Q: What does PW6B95-D3(BJ)//ωB97X-D3(BJ) give for ScCl3 + Si2H6 → Sc(SiH3)Cl2 + SiH3Cl (silylation, gas phase) (remark: not checked against measurements)?
A: The reaction enthalpy at 298 K is 132.8 kJ/mol.

Q: What does ωB97M(2)//PBE0-D3(BJ) give for the gas-phase reaction SiH2Br2 + NH3 → SiH2Br(NH2) + HBr?
A: The reaction enthalpy at 298 K is 23.8 kJ/mol.

Task: estimate the PBE0-D3(BJ) result for the gas-phase reaction TaF4(NHMe) → TaHF4 + HN=CH2 (remark: not checked against measurements).
Answer: reaction enthalpy at 298 K 241.3 kJ/mol and reaction entropy at 298 K and 1 bar 160 J/(mol K)

Q: What does CCSD(T)//PBE0-D3(BJ) give for the gas-phase reaction Mg(OEt)2 → Mg(OH)(OEt) + C2H4 (remark: not checked against measurements)?
A: The reaction enthalpy at 298 K is 48.2 kJ/mol.

Task: estimate the PW6B95-D3(BJ)//ωB97X-D3(BJ) result for the gas-phase ligand exchange Rh(CH2CHCHCH2)Cp + Al(CH3)3 → Rh(CH2CHCHCH2)(CH3) + Al(CH3)2Cp (remark: not checked against measurements).
Answer: reaction enthalpy at 298 K 177.8 kJ/mol

Q: What does PBE0-D3(BJ)//ωB97X-D3(BJ) give for the gas-phase ligand exchange Ta(CH3)3Cl2 + SiH2Cl2 → Ta(CH3)2Cl3 + SiH2ClCH3 (remark: not checked against measurements)?
A: The reaction enthalpy at 298 K is -69.2 kJ/mol.

Q: What does r2SCAN-D4//ωB97X-D3(BJ) give for gas-phase abstraction from MoOF4 by atomic hydrogen to form MoOF3 and HF (remark: the same calculation in ωB97M-V missed its lab check on transition metals' reaction enthalpies)?
A: The reaction enthalpy at 298 K is -84.1 kJ/mol.

Task: estimate the PBE0-D3(BJ)//ωB97X-D3(BJ) result for the gas-phase reaction Al(CH3CH(CH3)O)(CH3)2 + SiH(NH2)3 → AlH(CH3CH(CH3)O)(CH3) + Si(CH3)(NH2)3 (second reactant: a molecular model of a hydride on nitride; surface modeled: silicon nitride) (remark: not checked against measurements; the pair has a much lower bound form, so the molecule may stay on the site instead).
Answer: reaction enthalpy at 298 K -3.7 kJ/mol